DFT results

At the DFT-r2SCAN level, Fe2NiGaN (space group No. 123) shows a worst-axis ρ_0λ of 48.4 ×10⁻¹⁶ Ω m².

According to DFT-r2SCAN, TiCr (space group No. 194) has a distance between nearest chromium atoms of 2.41 Å and a minimum titanium–chromium bond distance d_min of 2.55 Å.